Computed values

1. LaPd4In6 [No. 187]: DFT (r2SCAN) dNN(Pd–In) 2.72 angstrom, dNN(La–In) 3.43 angstrom
2. Be2SnGeAs4 [No. 82]: DFT (r2SCAN) hydrostatic bulk modulus 71.9 GPa
3. AgZn2Al2 [R-3m]: DFT (r2SCAN) mean Ag Bader volume 17.1 Å^3, mean Zn Bader volume 15.5 Å^3, mean Al Bader volume 14.9 Å^3
4. Ni5Ge [Cmmm]: DFT (r2SCAN) maximum ρλ over the transport axes 13.1 ×10⁻¹⁶ Ω m², degree of transport spin polarisation 47 %
5. Au2Zn2Al [No. 59]: DFT (r2SCAN) (remark: metallic, and in good metals electrons carry most of the heat) B/G 6.42, compressional wave velocity 3.48 km/s, transverse sound velocity 1.25 km/s, average sound speed v_avg 1.42 km/s, Debye temperature TD 164 K, lower limit of lattice thermal conductivity 0.50 W m-1 K-1
6. Nd3GaO6 [No. 36]: DFT (r2SCAN) effective mass of electrons along the crystallographic a axis 0.48 m0, electron mass parallel to the b-axis 0.52 m0, electron effective mass along the c axis 0.53 m0
7. La2YMg6 [P6/mmm]: DFT (r2SCAN) plasma frequency 3.42 eV, root-mean-square Fermi velocity 3.97 ×10⁵ m/s, figure of merit ρ0λ 17.7 ×10⁻¹⁶ Ω m², minimum unscreened plasma frequency 2.76 eV, largest principal plasma frequency 4.45 eV, ρ0λ along the best axis 10.7 ×10⁻¹⁶ Ω m²
8. KBe2AsH2 [No. 63]: DFT (r2SCAN) 3p-projected electron count per K site in the occupied bands 6.0, occupied K 3p band center relative to the valence band maximum -14.09 eV, 4s-projected electron count per As site in the occupied bands 1.4, occupied As 4s band center relative to the valence band maximum -9.36 eV, 4p-projected electron count per As site in the occupied bands 3.9, occupied As 4p band center relative to the valence band maximum -1.51 eV